| Compound | Symmetry | System | Functional | Remark | Surface energy σ [J m-2] |
|---|---|---|---|---|---|
| CrMo₂(110) | I4/mmm, tetragonal | 8.7 Å thick film | WC | doubtful: it includes the strain energy of another functional's geometry | 3.1 |
| Mg5Ge | R32 | (10-10) surface, 6.3 Å film | GGA-PBEsol | doubtful: it includes the strain energy of another functional's geometry | 0.8 |